[r²SCAN + T-matrix] 3C-SiC [F-43m], Ru on Si's site, neutral (remark: not checked against measurements): minimum resonant phonon-scattering frequency, sharp or broad, from the phase shifts δ(ω) = 4.5 THz
[r²SCAN + T-matrix] wurtzite beryllium monoxide, Mg replacing Be, neutral (remark: not checked against measurements): minimum resonant phonon-scattering frequency, sharp or broad, from the phase shifts δ(ω) = 6.7 THz
[r²SCAN + T-matrix] rhombohedral IGZO [R3m, no. 160], H replacing O, ordered model, (1 Ga + 3 Zn)-coordinated O site, charge +1 (remark: not checked against measurements; the defect's scattering is probably a little low; a charged defect's resonance can depend on the cell's size; the real, disordered material conducts heat much less well): minimum resonant phonon-scattering frequency, sharp or broad, from the phase shifts δ(ω) = 2.4 THz
[PBEsol (partly with r²SCAN force constants) + T-matrix] alpha-aluminium oxide [R-3c, no. 167], Be replacing Al, charge +3, Be relaxed off the site (remark: not checked against measurements; the defect's scattering is probably a little low; a charged defect's resonance can depend on the cell's size): minimum resonant phonon-scattering frequency, sharp or broad, from the phase shifts δ(ω) = 4.4 THz